1. EtCOOH adsorbed on Co(0001), with a full layer of H in fcc hollows, molecular adsorption, coverage 1.19 nm⁻²: r2SCAN+rVV10 nearest nonbonded approach of adsorbate O to surface Co 3.40 Å
2. h-BN (space group No. 194), substitutional Ta impurity at the B site: DD-RSH-CAM nearest-neighbor Ta-N distance (charge state +2) 1.85 Å, off-center displacement of Ta (charge state +2) 1.02 Å, nearest-neighbor Ta-N distance (charge state +1) 1.90 Å, off-center displacement of Ta (charge state +1) 1.12 Å, nearest-neighbor Ta-N distance (charge state 0) 1.95 Å, off-center displacement of Ta (charge state 0) 1.23 Å
3. decomposition of surface-bound CO<sub>2</sub> to surface-bound CO and oxygen adatom on Ru(0001): RPBE//rev-vdW-DF2 (remark: the reactant is unbound in this method, so this means little) activation energy from the adsorbed reactant 0.18 eV
4. glassy InGaZnO<sub>4</sub>, O atom (bonded to 1 In, 2 Ga and 1 Zn at 1.94 to 2.24 Å), no defects, quench #1: HSE06 on r2SCAN geometries (remark: such values missed their lab check; a learned potential made the glass) C_Q(¹⁷O) 2.53 MHz
5. Hf(OH)<sub>2</sub>F–OHf(OH)<sub>3</sub> + H<sub>3</sub>O⁺(aq) (Hf–O acid hydrolysis, HfO<sub>2</sub> cluster model), 3 extra explicit H2O, [etchant] = 1 M, hydrolysis pathway: LC-ωPBE-D3(BJ)/SMD//B3LYP-D4 (remark: this method missed its lab check; the metal has fewer neighbors than in many solids, so may react far more easily than its film; the metal may hold too few waters; ωB97M-V's barriers on metals are below measured ones; forms with a further bridge, which can be much lower, were left out) Gibbs energy of activation at 25 °C taken as the largest increase from the reactants or any preceding minimum 64.1 kJ/mol, log10 of the per-bond transition state theory rate in s⁻¹ at 25 °C in 1 M etchant 1.6
6. gaseous Ge(NH2)3⁻, singlet, anion of: triamidogermanium: ωB97X-D3(BJ) stockholder (Hirshfeld) charge on Ge -0.06 e, net charge of each amido ligand from Hirshfeld population analysis -0.32 e
7. gaseous CoF(CO)3, name: tricarbonylfluorocobalt: B2GP-PLYP-D3(BJ)//ωB97X-D3(BJ) (remark: not checked against measurements; a ground state's spin is unsure; spin-contaminated) ionization energy without geometry relaxation 9.12 eV, IE_ad 8.48 eV, AEA 1.38 eV
8. Si(100)-(2×1) with H-Si-Si-H surface dimers (one H per dimer atom), reaction Si-H* + MoCl5 → Si-Cl* + MoHCl4 at a full inhibitor layer of butylphosphonic acid (bound by BuPO3H2 + H* → PC4H10O3* + H2; 5.1 per nm²), 1.18 nm² supercell: r2SCAN+rVV10 (remark: not checked against measurements; a surface atom is drawn up, over an unknown barrier; from a constrained structure, not a true saddle; other bonds change too) ΔE<sub>TS</sub> (vs. separated reactants) 2.27 eV, ΔE‡ (from the adsorbed state) 2.91 eV, E<sub>TS</sub>(inhibited) − E<sub>TS</sub>(uninhibited), each at its best site 2.32 eV